Computed values

optB88-vdW predicts that NbSeO5 (space group P1, #1) has a theoretical widest gap near the Fermi level of 2.686 eV and a theoretical gap between filled and empty levels of 2.686 eV.
HSE06 predicts that In8PAs3Sb4 (space group Pmm2) has a theoretical widest gap near the Fermi level of 0.256 eV and a theoretical gap between filled and empty levels of 0.256 eV.